Computed values

interstitial F at the coincidence interface of Pnma NiSi(010) with two sheets of graphene, most stable interstitial site, one solute atom per 1.13 nm², matched at 4:21 surface cells, rotated by 12.6°, graphene strained by 2.4% and 1% by r2SCAN+rVV10 (remark: not checked against measurements; an idealized interface, with no sites tried inside the graphene) → E_seg relative to a bulk NiSi interstitial site (negative = bound) -4.91 eV
interstitial H at the coincidence interface of Pnma NiSi(010) with Ta-terminated WC-type TaN(0001), one solute atom per 1.42 nm², matched at 5:19 surface cells, rotated by 7.4°, TaN strained by 3.5% and -3% by DFT-PBEsol (remark: not checked against measurements; an idealized interface, with no sites tried inside the TaN) → segregation energy for the energetically preferred site, interstitial solute in bulk NiSi as reference (negative = stable segregation) -1.21 eV
interstitial C at the (111) twin boundary in MnP-type NiSi, one solute atom per 1.14 nm² by DFT-PBEsol (remark: not checked against measurements) → segregation energy for the energetically preferred site, interstitial solute in bulk NiSi as reference (negative = stable segregation) -1.77 eV